W₂ReC₃ (tungsten rhenium carbide) (P6₃/mmc) by Meep, on r²SCAN → 365 nm extinction ratio as a wire-grid polarizer 36.4 dB, TM transmittance of the wire-grid polarizer at 365 nm 63 %
Cu₉Cd₃O₁₆ (copper cadmium oxide) (P4̄) by Meep, on r²SCAN+U with the gap of HSE06 → 365 nm extinction ratio as a wire-grid polarizer 31.4 dB, TM transmittance of the wire-grid polarizer at 365 nm 63 %
half-Heusler HfRhSb by Meep, on r²SCAN with the gap of HSE06 → 365 nm extinction ratio as a wire-grid polarizer 53.0 dB, TM transmittance of the wire-grid polarizer at 365 nm 55 %
SrCdZnSb2 (P3m1) by Meep, on r²SCAN with the gap of HSE06 → 365 nm extinction ratio as a wire-grid polarizer 49.9 dB, TM transmittance of the wire-grid polarizer at 365 nm 59 %
W2CuGaAl4 (P2221) by Meep, on r²SCAN → 365 nm extinction ratio as a wire-grid polarizer 53.8 dB, TM transmittance of the wire-grid polarizer at 365 nm 58 %
O₄SiSn₇ (P4̄) by Meep, on r²SCAN → 365 nm extinction ratio as a wire-grid polarizer 29.4 dB, TM transmittance of the wire-grid polarizer at 365 nm 65 %
HfZrRu₂Te₂ (hafnium zirconium ruthenium telluride) (P4̄m2) by Meep, on r²SCAN with the gap of HSE06 → 365 nm extinction ratio as a wire-grid polarizer 51.7 dB, TM transmittance of the wire-grid polarizer at 365 nm 53 %
In₅Lu₅Se₂Te₈ (R3̄m) by Meep, on r²SCAN with the gap of HSE06 → 365 nm extinction ratio as a wire-grid polarizer 52.1 dB, TM transmittance of the wire-grid polarizer at 365 nm 57 %
GeNiTe (P2₁3) by Meep, on r²SCAN → 365 nm extinction ratio as a wire-grid polarizer 32.9 dB, TM transmittance of the wire-grid polarizer at 365 nm 69 %
GeSbTa (P4/nmm), gap: HSE06, wavelength: 365, period: 100, width: 30, height: 150 by Meep, on PBEsol → 365 nm extinction ratio as a wire-grid polarizer 49.3 dB, TM transmittance of the wire-grid polarizer at 365 nm 59 %
paramontroseite VO2 (Pnma) by Meep, on r²SCAN → 365 nm extinction ratio as a wire-grid polarizer 9.4 dB, TM transmittance of the wire-grid polarizer at 365 nm 80 %
spinel CdO₄Rh₂ by Meep, on r²SCAN with the gap of HSE06 → 365 nm extinction ratio as a wire-grid polarizer 9.1 dB, TM transmittance of the wire-grid polarizer at 365 nm 81 %